compound & space group & theory & computed least direct gap [eV] & computed band gap with spin-orbit coupling [eV] & density [g/cm³] & energy above competing phases [meV/atom] \\
\hline
barium molybdenum oxide (Ba$_3$Mo$_2$O$_9$) & #15 & HSE06 & 4.10 & 4.10 & 6.03 & 33 \\